First-principles data

When the vacancy-lutetium pair (VO–LuHf) in monoclinic HfO2 (charge -1, on the O site with 4 Hf at 2.14 to 2.25 Å, atom: O with 2 Hf at 2.00 to 2.08 Å and 1 Lu at 2.16 Å, 2.2 Å from the defect) is calculated with r2SCAN ΔSCF (remark: such values missed their lab check), the core-level O 1s binding-energy shift (relative to the same site in the perfect crystal) is -0.58 eV, the core-level O 1s binding-energy shift (relative to the mean over O's sites in the perfect crystal) is -0.83 eV, the initial-state part of the O 1s shift (relative to the same site in the perfect crystal) is -0.60 eV and the final-state (screening) part of the O 1s shift (relative to the same site in the perfect crystal) is 0.02 eV.
When an undercoordinated In with one dangling bond, two bonds to P and one to O near the interface of Al2O3-capped, In-terminated InP(001) (0.4 Å into the InP from interface 2, the lower cation-terminated (001) face of InP against Al2O3, total charge +1, reaction: In-H + H on an anion → bare In + H2) is calculated with HSE06 hybrid DFT (remark: one path at one site in one model; not checked against measurements), the forward barrier is 0.75 eV.
We ran HSE06 hybrid DFT on the hydrogen-yttrium pair (H_{i}–Y_{Zr}) in hafnium zirconium oxide (HfZrO4) in Pc, #7 (total magnetic moment 1 μB for q = +1 and 0 μB for q = 0, metastable configuration at q = 0) (remark: the same atoms are lower as another defect; the host itself traps this carrier about as well) and found that its transition level above valence band (+1/0) is 0.51 eV and its transition level below conduction band (+1/0) is 5.11 eV.
When the reaction Ni(dmap)2* → Ni(CH3N(CH3)CH2C(CH3)O)(dmap)* + H* on Al/Ni-terminated NiAl(110) precovered with 11.0 H per nm² (1.64 nm² cell, dmap: 1-dimethylamino-2-propoxide) is calculated with optB88-vdW//rev-vdW-DF2 (remark: the same calculation in rev-vdW-DF2 missed its lab check on clean surfaces' barriers; the saddle has no imaginary mode on a rigid slab), the activation barrier from the adsorbed reactant is 1.66 eV and the energy of the transition state less that on the clean surface, both relative to the gas is 0.24 eV.
When a polar o-phase (Pca21) ZrO2 (111) film with 6 layers of metal ions and vacuum on both sides (Si-doped in the outermost cation plane of the positive polar face, 1 Zr replaced per 1×2 cell of 92 Å², 2 OH⁻ per cell added to that face and 2 H⁺ to the negative face, polar axis c) is calculated with one-shot HSE06 on r2SCAN+rVV10 orbitals and geometries (remark: not checked against measurements; includes a lasting rearrangement of the host; sensitive to the arrangement of H; the k-mesh can miss a band edge), the ionisation energy (polarization's positive face) is 7.12 eV, the ionisation energy (polarization's negative face) is 7.06 eV, the electron affinity (polarization's positive face) is 2.14 eV, the electron affinity (polarization's negative face) is 2.08 eV and the computed band gap (counting any surface states) is 4.98 eV.
We ran rev-vdW-DF2 on the band of the C-N stretch of N bonded to C and Mo (mixed with the symmetric Mo-N stretch of N bonded to C and Mo; the highest in wavenumber of 3 such; one mode per cell) at the reacting site after the step Si-H* + Mo(NtBu)2(NMe2)2 → Si-Mo(NtBu)2(NMe2)* + HNMe2 on Si(100)-(2×1), with one H on each dimer atom (1.2 nm² cell) (remark: the product may have lower forms) and found that its harmonic wavenumber is 1220 cm-1.
We ran harmonic transition-state theory on rev-vdW-DF2 on the reaction Al(CH3CH(CH2)CH3)Br* → AlBr* + CH3CH(CH2)CH3* on Al-terminated D023-ZrAl3(110) (remark: this method missed its lab check on barriers) and found that its log10 of the forward rate constant in s⁻¹ (200 °C) is 7.4, its log10 of the forward rate constant in s⁻¹ (300 °C) is 8.2, its log10 of the forward rate constant in s⁻¹ (400 °C) is 8.8 and its log10 of the backward rate constant in s⁻¹ (300 °C, per site at unit coverages) is 11.7.
We ran r2SCAN on HSE06 geometries on the vacancy-gallium pair (VO–GaZr) in monoclinic ZrO2 in P21/c, #14 (charge 0, spin 1/2, on the O site with 3 Zr at a mean 2.09 Å, about C1 symmetry, nucleus: Zr with 6 O at 2.04 to 2.28 Å, 3.48 Å from the atom with the most spin) (remark: this charge is never the stable one) and found that its net spin on the atom (in its Voronoi cell) is 0.217 electrons.
When Pd on In's site in InAl3As4 in P-43m (an ordered alloy) is calculated with r2SCAN with HSE06 band edges (remark: less sure for a partly filled d or f shell; a charge may not be stable), the transition level above valence band (+2/+1) is 0.04 eV and the transition level below conduction band (+2/+1) is 2.11 eV.
We ran HISS on gallium-site platinum (PtGa) in zinc-blende GaP (total magnetization (μB): 1 for q = -2, 0 for q = -3) (remark: such barriers missed their lab check, and real ones can be far lower) and found that its classical capture barrier from the configuration-coordinate curves (electron capture at charge -2) is 0.00 eV and its Marcus capture barrier (electron capture at charge -2) is 0.00 eV.
When the elementary step MoF6* → MoF5* + F* on Si-terminated MoSi2(112) (tetragonal phase) at an initial F* coverage of 14.5 nm⁻² (supercell area of 1.24 nm²) is calculated with r2SCAN+rVV10//rev-vdW-DF2 (remark: the same calculation in rev-vdW-DF2 missed its lab check on clean surfaces' barriers; the layer has a lower arrangement that the search missed; the surface itself rearranges; counts from the reactant's rearranged layer; the top may be too high, as its layer is in a higher form than the reactant's; may include a further rebuilding of the surface; no saddle was found on the path; it binds differently on the clean surface; the clean surface's value is doubtful; the top lies below the separated reactants or products), the energy of the proposed path's top less that on the clean surface, both relative to the gas is 1.58 eV.
When CH2CHCHCH2 on Al-terminated Ni2Al3(10-11) is calculated with rev-vdW-DF2 (remark: this method missed its lab check on binding energies), the harmonic free energy of adsorption at 10 Pa (200 °C) is -1.20 eV, the harmonic free energy of adsorption at 10 Pa (300 °C) is -0.91 eV and the harmonic free energy of adsorption at 10 Pa (400 °C) is -0.64 eV.
We ran r2SCAN meta-GGA on the 11 non-hydroxyl O atoms (those within 4 Å of the defect) at interstitial H (charge +1; as a hydroxyl; nearest metals Ga at 2.2 Å, Ga at 2.5 Å, In at 2.6 Å, Ga at 2.8 Å and Ga at 3.0 Å) in amorphous indium gallium oxide with an atomic In:Ga ratio of 1:5 (remark: not checked against measurements; a learned potential made the glass; without the cell's charged background, about 0.2 eV higher per unit of positive charge) and found that its mean initial-state O 1s binding-energy shift (relative to the same atoms without the defect) is 0.15 eV.
We ran LAK on r2SCAN geometries on an O atom (bonded to 2 Ga and 2 Zn at 1.89 to 2.16 Å) in amorphous gallium zinc oxide with an atomic Ga:Zn ratio of 1:1 (quenched sample no. 5, free of defects) (remark: such values missed their lab check; a learned potential made the glass) and found that its quadrupole coupling C_Q of ¹⁷O is -3.40 MHz.
We ran r2SCAN+rVV10//rev-vdW-DF2 on the reaction Ir(EtCp)(cod)* + O* → Ir(cyclo[CCH2CH2CHCHCH2CH2CH])(EtCp)* + OH* on Ir(111) precovered with 5.0 O per nm² (1.61 nm² cell, cod: 1,5-cyclooctadiene) (remark: the same calculation in rev-vdW-DF2 missed its lab check on clean surfaces' barriers; a lower path, on which other bonds change too, may exist; only an estimate, as no saddle converged; the clean surface's cell may differ in width) and found that its energy of the transition state less that on the clean surface, both relative to the gas is 0.04 eV.
We ran PBEsol on r2SCAN geometries on K migration by the vacancy mechanism in PtAl2 in Fm-3m (on Al's site, paired with a vacancy of Al) (remark: the same calculation in r2SCAN missed its lab check) and found that its activation energy of diffusion at a fixed vacancy concentration is 0.11 eV.
We ran r2SCAN meta-GGA on a Zn atom (bonded to 3 O and 1 H; to 4 O without the defect; 1.92 Å from the defect) at an O vacancy holding one H (charge +1; as H on metal; the missing O was bonded to 1 Ga and 2 Zn; nearest metals Ga at 1.7 Å, Zn at 1.9 Å, Zn at 2.1 Å, Ga at 3.2 Å and Zn at 3.2 Å) in amorphous gallium zinc oxide with an atomic Ga:Zn ratio of 1:5 (remark: not checked against measurements; a learned potential made the glass; without the cell's charged background, about 0.2 eV higher per unit of positive charge; with the core hole its sign may differ) and found that its initial-state Zn 1s binding-energy shift (relative to its element's mean in the defect-free film) is 0.88 eV and its initial-state Zn 1s binding-energy shift (relative to the same atom without the defect) is 1.06 eV.
We ran LAK on r2SCAN geometries on an O atom (bonded to 2 In and 1 Ga; to 2 In and 2 Ga without the defect; 2.84 Å from the defect) at interstitial H (charge -1; as H on metal; nearest metals Ga at 1.8 Å, In at 1.9 Å, Ga at 2.2 Å, Ga at 3.2 Å and Ga at 3.3 Å) in amorphous InGaZnO_x (In/Ga/Zn molar ratio 1/4/1) (remark: such values missed their lab check; a learned potential made the glass; usually not the lowest form at this charge; includes a lasting rearrangement of the glass) and found that its quadrupole coupling C_Q of ¹⁷O is 4.25 MHz.
We ran r2SCAN molecular dynamics on a primary knock-on boron atom in BN (hexagonal BN structure, atom with 3 N neighbours, 192 atoms at 0 K, lattice from r2SCAN+rVV10, recoil direction [-1 0.31 0.69 0.57] (47° from a bond), passing 0.8 Å from the N atom 4.0 Å along the path) and found that its farthest excursion of the struck atom (after a recoil of 11.9 eV) is 1.30 Å, its farthest excursion of the struck atom (after a recoil of 14.3 eV) is 1.54 Å, its farthest excursion of the struck atom (after a recoil of 17.2 eV) is 1.90 Å, its farthest excursion of the struck atom (after a recoil of 20.6 eV) is 2.40 Å, its farthest excursion of the struck atom (after a recoil of 22.6 eV) is 2.71 Å and its farthest excursion of the struck atom (after a recoil of 24.8 eV) is 2.89 Å.
We ran r2SCAN+rVV10//rev-vdW-DF2 on the reaction of adsorbed TiF4 with adsorbed SiI3 to adsorbed TiF3 and adsorbed SiFI3 on Si/Ti-terminated C54-TiSi2(131) (axes a < b < c) (remark: the same calculation in rev-vdW-DF2 missed its lab check; only an estimate, as no saddle converged) and found that its activation barrier from the separately adsorbed reactants is 1.61 eV.
We ran BEEF-vdW on rev-vdW-DF2 geometries on an ordered monolayer of the phosphonic acid C12H27O3P (R-PO(OH)2 → RPO3H* + H*, R = dodecyl, H* on a surface anion) on clean MgO(100) surface (4.55 × 10¹⁴ molecules/cm², 2 per cell) (remark: not checked against measurements; protons moved, so the layer isn't quite the equation's product; the molecules pull a cation off the surface, and may etch it) and found that its reaction energy per molecule (from the uncoated surface and the gas, negative if favourable) is -2.89 eV.
We ran RPBE//r2SCAN+rVV10 on the ligand transfer F* + AlCl(CH3)2 → CH3* + AlFCl(CH3), which hands CH3 to a top Ga atom (originally bonded to 3 F and 2 O; already with 1 CH3 in place of as many F) on fluorinated β-Ga2O3(010), with 11.6 F per nm² (1.37 nm² cell) (remark: not checked against measurements; the ligand ends on another atom; the surface is metastable, as it has a lower form) and found that its reaction energy (from the most strongly bound state found to the separated products) is 0.43 eV.
When Ge_Ga at the As core of the 90° Shockley partial dislocation in gallium arsenide (GaAs) in F-43m, #216 (Burgers vector 1/6⟨112⟩, line along ⟨110⟩, glide plane (111), core structure: glide set, with the double-period reconstruction, one defect per 16.0 Å of line) is calculated with r2SCAN meta-GGA, the distance from Ge to its nearest atom (at the core, charge -1) is 2.41 Å, the Löwdin charge of Ge (at the core, charge -1) is 0.20 e, the distance of its best site from the core's centre (charge -1) is 0.6 Å and the excess Voronoi volume of its best site in the clean core (charge -1) is 3.0 %.
When the hydrogen-hydrogen pair (H_{i}–H_{i}) in fluorite CaF2 (0 charge state, D_3d symmetry) is calculated with HSE06 at r2SCAN's lattice, the bond length H-H (at the defect) is 0.730 Å.